First-principles data

WZrO₄ (Pc) by DFT-PBEsol -> average nearest-neighbor distance around Zr (CN = 7) 2.149 angstrom, average nearest-neighbor distance around W (CN = 7) 2.068 angstrom
IrZr₃Hf₄Si₈ (Pm) by DFT (r2SCAN) -> average nearest-neighbor distance around Zr (CN = 7) 2.759 angstrom